Computed values

[r2SCAN-L] ZrN (space group P-62m, #189), +1.2% equibiaxial strain in (0001): density of states within about 0.2 eV of the Fermi energy = 0.698 states/eV per atom, strain energy Es = 4.767 meV atom⁻¹, average in-plane stress (σxx + σyy)/2 (tensile > 0) = 5.176 GPa
[DFT (PBEsol)] Ag5InSb (space group P4/mmm, #123): density of states within about 0.2 eV of the Fermi energy = 0.313 states/eV per atom
[WC] ε-Ag3Sn, -1% equibiaxial strain in (001): density of states within about 0.2 eV of the Fermi energy = 0.279 states/eV per atom
[DFT (PBEsol)] PdCoSi2 (space group P21, #4): density of states within about 0.2 eV of the Fermi energy = 0.427 states/eV per atom, Voigt–Reuss–Hill shear modulus = 66.18 GPa, VRH Young's modulus = 179.6 GPa, Poisson's ratio (Voigt–Reuss–Hill average) = 0.357, polycrystalline longitudinal sound velocity = 6.272 km s⁻¹, speed of sound (shear waves, polycrystal) = 2.960 km s⁻¹
[LAK] Cu2HfP2 (space group P-3m1, #164): density of states within about 0.2 eV of the Fermi energy = 0.093 states/eV per atom
[HSE06 hybrid DFT] L21 MnPd2In, +0.75% equibiaxial strain in (001): density of states within about 0.2 eV of the Fermi energy = 0.338 states/eV per atom, electron spin polarization in an energy window around EF = -12.76 %, max. atomic spin moment ms = 4.532 μ_B, strain energy Es = -0.077 meV atom⁻¹, average in-plane stress (σxx + σyy)/2 (tensile > 0) = 0.310 GPa [experiment: unstrained MnPd2In (cubic, Fm-3m): ordered moment 4.3 μB (for Mn, 4.2 K)]
[HSE06 hybrid DFT] D022 VAl3: density of states within about 0.2 eV of the Fermi energy = 0.141 states/eV per atom
[DFT-LDA] ordered ScTe0.5S0.5 (space group P63/mmc, #194), -3.6% (0001) biaxial strain, out-of-plane dimension fixed: density of states within about 0.2 eV of the Fermi energy = 0.251 states/eV per atom, strain energy Es = 38.39 meV atom⁻¹, average in-plane stress (σxx + σyy)/2 (tensile > 0) = -9.078 GPa
[DFT (PBEsol)] Sr3In2SnGe (space group Imm2, #44): density of states within about 0.2 eV of the Fermi energy = 0.309 states/eV per atom, Voigt–Reuss–Hill shear modulus = 24.70 GPa, VRH Young's modulus = 60.91 GPa, Poisson's ratio (Voigt–Reuss–Hill average) = 0.233, polycrystalline longitudinal sound velocity = 3.704 km s⁻¹, speed of sound (shear waves, polycrystal) = 2.185 km s⁻¹
[MS-B86bl] Au2C (space group P63/mmc, #194), at the lattice parameters of Au2B: density of states within about 0.2 eV of the Fermi energy = 0.376 states/eV per atom
[optB86b-vdW] Ir2CuZn3 (space group Cmmm, #65): density of states within about 0.2 eV of the Fermi energy = 0.195 states/eV per atom
[r2SCAN+D3(BJ)+SOC] 2H-VS2 (space group P63/mmc, #194): density of states within about 0.2 eV of the Fermi energy = 0.170 states/eV per atom, max. atomic spin moment ms = 0.994 μ_B, highest atom-resolved orbital moment mL in absolute value = 0.007 μ_B
[WC] SrMg2PtCd (space group I4mm, #107): density of states within about 0.2 eV of the Fermi energy = 0.507 states/eV per atom
[SG4] CaZnGe (space group P63mc, #186), P = 0.5 GPa: density of states within about 0.2 eV of the Fermi energy = 0.103 states/eV per atom
[r2SCAN meta-GGA] AgSbSn (space group Amm2, #38): density of states within about 0.2 eV of the Fermi energy = 0.369 states/eV per atom, average Fermi velocity = 10.04 10⁵ m/s, polarization-averaged intraband plasma energy = 7.231 eV, orientation-averaged ρλ product = 11.71 10⁻¹⁶ Ω m²
[WC] Ta2WNbC4 (space group Cmmm, #65): density of states within about 0.2 eV of the Fermi energy = 0.346 states/eV per atom